Calculations on an In atom (bonded to 5 O; 2.90 Å from the defect) at interstitial H (charge -1; as a hydroxyl; nearest metals Ga at 2.6 Å, Ga at 2.7 Å, Zn at 2.8 Å, In at 2.9 Å and In at 3.0 Å) in reduced-density amorphous InGaZnO4 (ρ = 5.53 g cm⁻³) with r2SCAN (remark: not checked against measurements; a learned potential made the glass; metals trap two of the electrons, and in HSE06 such forms are almost never as stable as charge +1; includes a lasting rearrangement of the glass; without the cell's charged background, about 0.2 eV higher per unit of positive charge; with the core hole its sign may differ) yield an initial-state In 1s binding-energy shift (relative to its element's mean in the defect-free film) of -0.06 eV and an initial-state In 1s binding-energy shift (relative to the same atom without the defect) of -0.04 eV.